Calculated properties

* H-covered Si(110) with one adatom bound to each topmost Si, etch step (*Si)(*SiH)2SiH + H2O(g) → (*Si)(*SiH)2Si(OH) + H2(g) (H2O replacing H), 1.25 nm² cell: r²SCAN+rVV10 (remark: this method missed its lab check on barriers) activation energy from the adsorbed state 1.50 eV, relative TS energy (separated reactants = 0) 1.37 eV, transition-state energy relative to the adsorbed products 2.03 eV, ΔE_overall (maximum of later-state minus earlier-state energy, incl. desorption) 1.50 eV
* α-cristobalite SiO2(101) with single silanols (one OH per surface Si) at 4.9 per nm², reaction O-SiHCl2* + NH3 → O-SiHCl(NH2)* + HCl (co-reactant's ligand exchange; following O-H* + SiHCl3 → O-SiHCl2* + HCl; the grafted Si is bonded to one O of the surface), 1.63 nm² cell: ωB97M-V//r²SCAN+rVV10 (remark: r2SCAN+rVV10 missed its lab check on barriers) activation energy from the adsorbed state 0.50 eV, saddle-point energy relative to the separated reactants -0.17 eV, reverse barrier (from the adsorbed state) 0.29 eV, ΔE‡_overall, largest rise from any state to a subsequent one, desorption step included 0.86 eV